[ωB97M-V/SMD//B3LYP-D4] the aqueous cleavage of the Si-Br bond of Si(SiH3)3-Br (a cluster model of silicon after a halogen's etch) by OH⁻, 1 further explicit water, etchant at 1 mol/L, direct path with no adduct (remark: this method missed its lab check; rough, as its top isn't a saddle; with so few waters the barrier may be far off): overall free-energy barrier ΔG‡ (25 °C, largest climb from the reactants or any earlier minimum) = 28.7 kJ/mol, common logarithm of the transition-state theory (TST) rate per bond per second in 1 molar etchant at 25 °C = 7.8
[ωB97M-V/C-PCM//B3LYP-D4] HF2⁻-induced Si–Si cleavage of SiH2(SiH3)-SiH3 in water (cluster model for Si), 4 additional explicit water molecules, 1 M etchant, associative mechanism (remark: this method missed its lab check): overall free-energy barrier ΔG‡ (25 °C, largest climb from the reactants or any earlier minimum) = 108.8 kJ/mol, common logarithm of the transition-state theory (TST) rate per bond per second in 1 molar etchant at 25 °C = -6.3
[PBE0-D3(BJ)/SMD//B3LYP-D4] cleavage of the Zr-O bond in ZrF3-OSi(OH)3 (a model cluster for Zr silicate) by aqueous H3PO4, 3 additional explicit H₂O, etchant at 1 mol L⁻¹, path starting with binding of the new group at the metal center (remark: this method missed its lab check; the metal has fewer neighbors than in many solids, so may react far more easily than its film; the metal may hold too few waters; ωB97M-V's barriers on metals are below measured ones; forms with a further bridge, which can be much lower, were left out): overall free-energy barrier ΔG‡ (25 °C, largest climb from the reactants or any earlier minimum) = 35.6 kJ/mol, common logarithm of the transition-state theory (TST) rate per bond per second in 1 molar etchant at 25 °C = 6.6
[ωB97M-V/C-PCM//B3LYP-D4] reaction of SiF3-OPO(OH)2 (phosphosilicate glass model cluster) with H3PO4 in water to break the Si–O bond, 3 additional explicit water molecules, 1 M etchant, associative mechanism (remark: this method missed its lab check): effective activation Gibbs energy at 25 °C (maximum rise above the lowest preceding minimum, reactants and off-path minima included) = 44.1 kJ/mol, common logarithm of the transition-state theory (TST) rate per bond per second in 1 molar etchant at 25 °C = 5.1
[r²SCAN-D4/SMD//B3LYP-D4] reaction of H3PO4 with In(OH)2(H2O)–NH2 (model compound for InN) that cleaves the In–N linkage in aqueous solution, 3 additional explicit H₂O, etchant at 1 mol L⁻¹, path starting with binding of the new group at the metal center (remark: this method missed its lab check; the metal has fewer neighbors than in many solids, so may react far more easily than its film; the metal may hold too few waters; ωB97M-V's barriers on metals are below measured ones): overall free-energy barrier ΔG‡ (25 °C, largest climb from the reactants or any earlier minimum) = 55.4 kJ/mol, common logarithm of the transition-state theory (TST) rate per bond per second in 1 molar etchant at 25 °C = 3.1
[r²SCAN-D4/SMD//B3LYP-D4] reaction of HF with TaO(OH)2–OTaO(OH)2 (model compound for Ta2O5) that cleaves the Ta–O linkage in aqueous solution, +1 explicit H₂O, etchant 1 mol/L, metal coordinates the incoming group first (remark: this method missed its lab check; the metal has fewer neighbors than in many solids, so may react far more easily than its film; the metal may hold too few waters; ωB97M-V's barriers on metals are below measured ones; forms with a further bridge, which can be much lower, were left out): overall free-energy barrier ΔG‡ (25 °C, largest climb from the reactants or any earlier minimum) = 54.3 kJ/mol, common logarithm of the transition-state theory (TST) rate per bond per second in 1 molar etchant at 25 °C = 3.3
[ωB97M-V/C-PCM//B3LYP-D4] Si-Cl bond scission by HF in the halogen-etched Si model cluster Si(SiH3)3-Cl in water, 4 additional explicit water molecules, 1 M etchant, associative mechanism (remark: this method missed its lab check): overall free-energy barrier ΔG‡ (25 °C, largest climb from the reactants or any earlier minimum) = 47.1 kJ/mol, common logarithm of the transition-state theory (TST) rate per bond per second in 1 molar etchant at 25 °C = 4.5
[ωB97M-V/SMD//B3LYP-D4] aqueous cleavage of the Si-Si bond of Si(OH)3-SiH2PH2 (a cluster model of phosphorus-doped silicon) by water, associative reaction in pure water with 3 more waters included explicitly (remark: this method missed its lab check): overall free-energy barrier ΔG‡ (25 °C, largest climb from the reactants or any earlier minimum) = 94.5 kJ/mol, log10 of the Eyring rate constant per bond (s⁻¹) in pure water at 25 °C = -3.8
[ωB97M-V/C-PCM//B3LYP-D4] breaking of the Si–P bond of cluster Si(OH)3–PH2 (model of phosphorus-doped Si) by HF2⁻ ions in water, 3 additional explicit water molecules, 1 M etchant, associative mechanism (remark: this method missed its lab check): overall free-energy barrier ΔG‡ (25 °C, largest climb from the reactants or any earlier minimum) = 44.9 kJ/mol, common logarithm of the transition-state theory (TST) rate per bond per second in 1 molar etchant at 25 °C = 4.9
[PBE0-D3(BJ)/SMD//B3LYP-D4] the aqueous cleavage of the Ge-O bond of Ge(OH)3-OSiH3 (a cluster model of SiGe's oxide) by OH⁻, 6 further explicit waters, etchant at 1 mol/L, associative path (remark: this method missed its lab check): overall free-energy barrier ΔG‡ (25 °C, largest climb from the reactants or any earlier minimum) = 31.8 kJ/mol, common logarithm of the transition-state theory (TST) rate per bond per second in 1 molar etchant at 25 °C = 7.2
[LC-ωPBE-D3(BJ)/SMD//B3LYP-D4] oxidative attack of H2O2 on the Si–Si bond of SiH2(SiH3)–SiH3 (a cluster representing silicon) in water, oxidation in a single concerted step, etchant 1 M, no additional explicit water (remark: this method missed its lab check): overall free-energy barrier ΔG‡ (25 °C, largest climb from the reactants or any earlier minimum) = 172.1 kJ/mol, common logarithm of the transition-state theory (TST) rate per bond per second in 1 molar etchant at 25 °C = -17.4
[ωB97M-V/SMD//B3LYP-D4] Si-H bond of Si(OSiH3)2(SiH3)-H, a model cluster for native silicon oxide, oxidized by aqueous H2SO5, 3 extra explicit H2O, preassociated etchant at 1 mol/L, multistep oxidation (remark: this method missed its lab check): overall free-energy barrier ΔG‡ (25 °C, largest climb from the reactants or any earlier minimum) = 120.2 kJ/mol, log10(k_Eyring/s⁻¹) per bond at 25 °C with 1 mol/L pre-associated etchant = -8.3
[ωB97M-V/SMD//B3LYP-D4] hydrolytic cleavage of the Si-C bond in aqueous Si(CH3)(OH)2-CH3 (a cluster representing a low-k OSG dielectric), explicit solvation +3 H2O, pure water, dissociative mechanism (remark: this method missed its lab check): overall free-energy barrier ΔG‡ (25 °C, largest climb from the reactants or any earlier minimum) = 202.9 kJ/mol, log10 of the Eyring rate constant per bond (s⁻¹) in pure water at 25 °C = -22.7
[LC-ωPBE-D3(BJ)/SMD//B3LYP-D4] aqueous cleavage of the Si-O bond of Si(CH3)(OH)2-OSiH3 (a cluster model of a low-k organosilicate) by H2O2 (keeping its O-O bond), microsolvated by 3 extra waters, 1 mol/L etchant, associative route, not the most favorable path found (remark: this method missed its lab check): overall free-energy barrier ΔG‡ (25 °C, largest climb from the reactants or any earlier minimum) = 104.0 kJ/mol
[r²SCAN-D4/SMD//B3LYP-D4] the aqueous oxidation of the Si-H bond of SiH2(CH3)-H (a cluster model of hydrogen-rich SiC or SiCO) by peracetic acid, 3 further explicit waters, etchant at 1 mol/L, multistep oxidation (remark: this method missed its lab check): overall free-energy barrier ΔG‡ (25 °C, largest climb from the reactants or any earlier minimum) = 118.5 kJ/mol, common logarithm of the transition-state theory (TST) rate per bond per second in 1 molar etchant at 25 °C = -8.0
[LC-ωPBE-D3(BJ)/SMD//B3LYP-D4] the aqueous cleavage of the Si-O bond of SiF3-OSiH3 (a cluster model of SiO2) by HF2⁻, 4 further explicit waters, etchant at 1 mol/L, a second alternative to the lowest path found, associative path (remark: this method missed its lab check; rough, as a constrained structure stands in for a saddle): overall free-energy barrier ΔG‡ (25 °C, largest climb from the reactants or any earlier minimum) = 33.5 kJ/mol
[ωB97M-V/SMD//B3LYP-D4] Si-C bond breaking by HF2⁻ in the water-solvated Si(OH)3-CH3 cluster model of a low-permittivity organosilicate, 2 additional explicit water molecules, 1 M etchant, associative mechanism (remark: this method missed its lab check): overall free-energy barrier ΔG‡ (25 °C, largest climb from the reactants or any earlier minimum) = 149.6 kJ/mol, common logarithm of the transition-state theory (TST) rate per bond per second in 1 molar etchant at 25 °C = -13.4, log_10 of the second-order transition-state theory rate constant per bond in M⁻¹ s⁻¹ (25 °C, dilute limit) = -13.4
[LC-ωPBE-D3(BJ)/SMD//B3LYP-D4] the aqueous cleavage of the Si-F bond of Si(SiH3)3-F (a cluster model of silicon after a halogen's etch) by acid hydrolysis with H3O⁺, 4 further explicit waters, etchant at 1 mol/L, associative path (remark: this method missed its lab check; rough, as its top isn't a saddle; probably too high, as the hydronium must stay beside the bond): overall free-energy barrier ΔG‡ (25 °C, largest climb from the reactants or any earlier minimum) = 70.3 kJ/mol, common logarithm of the transition-state theory (TST) rate per bond per second in 1 molar etchant at 25 °C = 0.5
[ωB97M-V/C-PCM//B3LYP-D4] wet-etch step in which aqueous HF2⁻ and NH4⁺ together break the Ge-Si bond of the SiGe model Ge(SiH3)3-SiH3, explicit solvation by 3 extra waters, 1 molar etchant in preassociated form, direct channel, not via an adduct (remark: this method missed its lab check; ωB97M-V's barriers for Ge and SiGe are far above those from measured etch rates): overall free-energy barrier ΔG‡ (25 °C, largest climb from the reactants or any earlier minimum) = 191.5 kJ/mol, log10(k_Eyring/s⁻¹) per bond at 25 °C with 1 mol/L pre-associated etchant = -20.8
[PBE0-D3(BJ)/SMD//B3LYP-D4] reaction of the OH⁻ anion with SiH2(GeH3)–GeH3 (model compound for SiGe) that cleaves the Si–Ge linkage in water, 4 additional explicit water molecules, 1 M etchant, associative mechanism (remark: this method missed its lab check; ωB97M-V's barriers for Ge and SiGe are far above those from measured etch rates): overall free-energy barrier ΔG‡ (25 °C, largest climb from the reactants or any earlier minimum) = 54.3 kJ/mol, common logarithm of the transition-state theory (TST) rate per bond per second in 1 molar etchant at 25 °C = 3.3
[ωB97M-V/C-PCM//B3LYP-D4] aqueous cleavage of the Sn-O bond of Sn(CH3)(OH)2-OSn(OH)2CH3 (a cluster model of a tin-oxo resist) by H2O2 (keeping its O-O bond), 3 additional explicit H₂O, etchant at 1 mol L⁻¹, path starting with binding of the new group at the metal center (remark: this method missed its lab check; the metal has fewer neighbors than in many solids, so may react far more easily than its film; the metal may hold too few waters; ωB97M-V's barriers on metals are below measured ones; forms with a further bridge, which can be much lower, were left out): overall free-energy barrier ΔG‡ (25 °C, largest climb from the reactants or any earlier minimum) = 20.5 kJ/mol, common logarithm of the transition-state theory (TST) rate per bond per second in 1 molar etchant at 25 °C = 9.2
[LC-ωPBE-D3(BJ)/SMD//B3LYP-D4] the aqueous cleavage of the Si-N bond of SiF3-N(CH3)SiH3 (a cluster model of SiCN) by water (helped by H3PO4), 3 further explicit waters, etchant at 1 mol/L, associative path (remark: this method missed its lab check; ωB97M-V's Si-N barriers are far below those from measured etch rates): overall free-energy barrier ΔG‡ (25 °C, largest climb from the reactants or any earlier minimum) = 54.2 kJ/mol, common logarithm of the transition-state theory (TST) rate per bond per second in 1 molar etchant at 25 °C = 3.3
[ωB97M-V/C-PCM//B3LYP-D4] reaction of the OH⁻ anion with MoO2(OH)–OMoO2OH (model compound for MoO3) that cleaves the Mo–O linkage in water, without additional explicit water molecules, etchant 1 mol L⁻¹, hydrolysis route (remark: this method missed its lab check; the metal has fewer neighbors than in many solids, so may react far more easily than its film; the metal may hold too few waters; with so few waters the barrier may be far off; ωB97M-V's barriers on metals are below measured ones; forms with a further bridge, which can be much lower, were left out): overall free-energy barrier ΔG‡ (25 °C, largest climb from the reactants or any earlier minimum) = 26.6 kJ/mol, common logarithm of the transition-state theory (TST) rate per bond per second in 1 molar etchant at 25 °C = 8.1
[LC-ωPBE-D3(BJ)/SMD//B3LYP-D4] the aqueous cleavage of the Ge-Ge bond of GeH2(GeH3)-GeH3 (a cluster model of germanium) by HF, 4 further explicit waters, etchant at 1 mol/L, direct path with no adduct (remark: this method missed its lab check; a structure keeps a stray imaginary mode; ωB97M-V's barriers for Ge and SiGe are far above those from measured etch rates): overall free-energy barrier ΔG‡ (25 °C, largest climb from the reactants or any earlier minimum) = 163.0 kJ/mol, common logarithm of the transition-state theory (TST) rate per bond per second in 1 molar etchant at 25 °C = -15.8
[ωB97M-V/C-PCM//B3LYP-D4] reaction of HF with Si(OH)2F–OSi(OH)3 (model compound for SiO2) that cleaves the Si–O linkage in aqueous solution, +1 explicit H₂O, etchant 1 mol/L, alternative associative pathway (not the lowest-barrier one found) (remark: this method missed its lab check): overall free-energy barrier ΔG‡ (25 °C, largest climb from the reactants or any earlier minimum) = 65.1 kJ/mol
[LC-ωPBE-D3(BJ)/SMD//B3LYP-D4] reaction of HF with In(OH)2(H2O)–AsH2 (model compound for InAs) that cleaves the In–As linkage in aqueous solution, +1 explicit H₂O, etchant 1 mol/L, metal coordinates the incoming group first (remark: this method missed its lab check; the metal has fewer neighbors than in many solids, so may react far more easily than its film; the metal may hold too few waters; ωB97M-V's barriers on metals are below measured ones): overall free-energy barrier ΔG‡ (25 °C, largest climb from the reactants or any earlier minimum) = 81.8 kJ/mol, common logarithm of the transition-state theory (TST) rate per bond per second in 1 molar etchant at 25 °C = -1.5
[PBE0-D3(BJ)/SMD//B3LYP-D4] B(OH)2-OSi(OH)3 + H3O⁺ acid hydrolysis reaction in water (B-O cleavage, borosilicate glass cluster model), 6 additional explicit water molecules, 1 M etchant, associative mechanism (remark: this method missed its lab check; probably too high, as the hydronium must stay beside the bond): overall free-energy barrier ΔG‡ (25 °C, largest climb from the reactants or any earlier minimum) = 51.3 kJ/mol, common logarithm of the transition-state theory (TST) rate per bond per second in 1 molar etchant at 25 °C = 3.8
[ωB97M-V/SMD//B3LYP-D4] F⁻ attack on a Si(OH)2F-OSi(OH)3 cluster representing SiO2 with Si–O bond rupture in aqueous medium, 1 extra explicit H2O, etchant concentration 1 mol/L, stepwise via adduct (remark: this method missed its lab check; with so few waters the barrier may be far off): overall free-energy barrier ΔG‡ (25 °C, largest climb from the reactants or any earlier minimum) = 66.8 kJ/mol, common logarithm of the transition-state theory (TST) rate per bond per second in 1 molar etchant at 25 °C = 1.1, log_10 of the second-order transition-state theory rate constant per bond in M⁻¹ s⁻¹ (25 °C, dilute limit) = 9.6
[ωB97M-V/C-PCM//B3LYP-D4] the aqueous cleavage of the Si-N bond of SiF3-NHSiF3 (a cluster model of silicon nitride) by H3PO4, 3 further explicit waters, etchant at 1 mol/L, an alternative to the lowest path found, associative path (remark: this method missed its lab check; ωB97M-V's Si-N barriers are far below those from measured etch rates): overall free-energy barrier ΔG‡ (25 °C, largest climb from the reactants or any earlier minimum) = 48.4 kJ/mol
[DLPNO-CCSD(T)/CBS//B3LYP-D4 plus ωB97M-V/SMD solvation] HF-induced Si–C bond scission in Si(OH)3–CH3 (low-k OSG cluster model) in water, 4 further explicit waters, etchant at 1 mol/L, a second alternative to the lowest path found, dissociative path (remark: this method missed its lab check; rough, as a constrained structure stands in for a saddle): overall free-energy barrier ΔG‡ (25 °C, largest climb from the reactants or any earlier minimum) = 198.2 kJ/mol
[ωB97M-V/SMD//B3LYP-D4] aqueous-phase H2O2/HCl oxidation of the Si–Si bond in a SiH(SiH3)(OH)-SiH3 cluster representing silicon, 3 extra explicit H2O, preassociated etchant at 1 mol/L, multistep oxidation (remark: this method missed its lab check): overall free-energy barrier ΔG‡ (25 °C, largest climb from the reactants or any earlier minimum) = 99.8 kJ/mol, log10(k_Eyring/s⁻¹) per bond at 25 °C with 1 mol/L pre-associated etchant = -4.7
[ωB97M-V/SMD//B3LYP-D4] the aqueous cleavage of the Si-Br bond of Si(SiH3)3-Br (a cluster model of silicon after a halogen's etch) by HF, 3 further explicit waters, etchant at 1 mol/L, associative path (remark: this method missed its lab check): overall free-energy barrier ΔG‡ (25 °C, largest climb from the reactants or any earlier minimum) = 29.7 kJ/mol, common logarithm of the transition-state theory (TST) rate per bond per second in 1 molar etchant at 25 °C = 7.6, log_10 of the second-order transition-state theory rate constant per bond in M⁻¹ s⁻¹ (25 °C, dilute limit) = 7.6